{"compound": "Pt₄Pd₅Ge₄ (1 0 1)", "space_group": "No. 87", "system": "11.1 Å film", "method": "HISS", "theoretical band-gap energy [eV]": 0.00}
{"compound": "TlOCl", "space_group": "Pmmn", "system": "sheet, 2 layers", "method": "r2SCAN+D3(BJ)", "theoretical band-gap energy [eV]": 1.26}
{"compound": "MgNbOsGa (1 1 0)", "space_group": "No. 216", "system": "6.6 Å film", "method": "DFT (r2SCAN)", "WF [eV]": 4.12}
{"compound": "CoCrP2", "space_group": "P21/m", "system": "(010) surface, 7.7 Å film", "method": "DFT (PBEsol)", "mean nearest-neighbour distance [angstrom]": 2.197, "film thickness t from the outermost nuclear positions [angstrom]": 6.248, "smallest interatomic separation [angstrom]": 2.080}
{"compound": "In₂Sb₂Se₃Te₃", "space_group": "No. 1", "method": "rVV10", "density of states N(E) averaged over approximately E_F ± 0.4 eV [states/eV per atom]": 0.335}
{"compound": "La4Ni3Pt3Mn2Si8", "space_group": "C2", "method": "SevenNet-l3i5 (machine-learned potential)", "Voigt–Reuss–Hill shear modulus [GPa]": 42.46, "VRH Young's modulus [GPa]": 112.2, "frequency of the highest optical mode at Γ in the computed cell [cm-1]": 366.9, "enthalpy of mixing ΔH_mix from the P-4m2 end members La₂Ni₃MnSi₄ and La₂Pt₃MnSi₄ [meV atom⁻¹]": -12.21, "Voigt-Reuss-Hill Poisson ratio ν_VRH": 0.322, "polycrystalline longitudinal elastic wave velocity v_l [km/s]": 4.497}
{"compound": "V4Pd", "space_group": "Fmmm", "method": "DFT (PBEsol)", "remark": "without LO-TO splitting", "ω_max(Γ) [cm-1]": 269}
{"compound": "Zr₁₀FeSb₅", "space_group": "No. 5", "system": "scandium-on-zirconium substitution (Sc_Zr) (6-fold site), 1 in 20", "method": "hybrid DFT (HSE06)", "remark": "doubtful: it includes the strain energy of another functional's geometry", "substitution energy E_sub [eV]": -0.09}
{"compound": "WMo₉Ge₆", "space_group": "No. 5", "system": "neutral interstitial nitrogen atom (Nᵢ), 32-atom cell, from the pure elements", "method": "PET-OMAD-S (machine-learned potential)", "E_form [eV]": 1.00}
{"compound": "TiMo₃Se₂Te₆", "space_group": "No. 156", "system": "antimony-on-molybdenum substitution (Sb_Mo) (site 2 of 3), 16.7% Sb", "method": "r2SCAN+rVV10", "density of states N(E) averaged over approximately E_F ± 0.4 eV [states/eV per atom]": 0.293}
{"compound": "MgPt₂In", "space_group": "No. 139", "method": "DFT (PBEsol)", "formation energy from the elements [eV per atom]": -0.67}
{"compound": "K2NiF4-type barium orthostannate", "system": "lithium-on-tin substitution (Li_Sn), 1 in 5", "method": "MACE-MPA-0+D3(BJ) (machine-learned potential)", "substitution energy E_sub [eV]": 4.68}
{"compound": "RbKAg₂Te₂ (11-20)", "space_group": "No. 164", "system": "9.5 Å film", "method": "SG4", "theoretical band-gap energy [eV]": 1.57}
{"compound": "Ca₂Cr₃O₈ (1 1 0)", "space_group": "No. 12", "system": "10.2 Å film", "method": "DFT (PBEsol)", "theoretical band-gap energy [eV]": 0.00}
{"compound": "SrAu₃Zn₂", "space_group": "No. 191", "system": "gallium-on-zinc substitution (Ga_Zn), 1 in 12", "method": "DFT (r2SCAN)", "substitution energy E_sub [eV]": -0.01}
{"compound": "Fe₄Pt₃Pd", "space_group": "No. 123", "method": "MS-PBEl", "density of states N(E) averaged over approximately E_F ± 0.4 eV [states/eV per atom]": 0.662, "spin polarisation of the electronic states near the Fermi level [%]": -50.43, "largest on-site spin moment [Bohr magnetons]": 3.158}
{"compound": "VPt₁₂Pd₃", "space_group": "No. 123", "method": "DFT (r2SCAN)", "density of states N(E) averaged over approximately E_F ± 0.4 eV [states/eV per atom]": 1.299}
{"compound": "CsRbV₂N₄", "space_group": "No. 216", "method": "DFT (r2SCAN)", "volume [Å³ per atom]": 17.8}
{"compound": "Ni2AlSiGe2", "space_group": "P1", "method": "SevenNet-l3i5 (machine-learned potential)", "formation energy from the elements [eV per atom]": -0.35}
{"compound": "AlAsS₄", "space_group": "No. 82", "method": "DFT (r2SCAN)", "electron band mass [m_0]": 0.75}
{"compound": "CuInSn (1 0 1)", "space_group": "No. 131", "system": "7.3 Å film", "method": "hybrid DFT (HSE06)", "density of states N(E) averaged over approximately E_F ± 0.2 eV [states/eV per atom]": 0.312}
{"compound": "Ti₂NbWCu₂", "space_group": "No. 99", "method": "LDA (VWN)", "density of states N(E) averaged over approximately E_F ± 0.4 eV [states/eV per atom]": 0.768}
{"compound": "GaAlSb2", "space_group": "Pmn21", "system": "(100) surface, 17.3 Å film", "method": "HSEsol+SOC", "theoretical band-gap energy [eV]": 1.05}
{"compound": "SnTeS₄", "space_group": "No. 10", "system": "2D form, 1 layer", "method": "optPBE-vdW", "electron affinity χ [eV]": 5.29}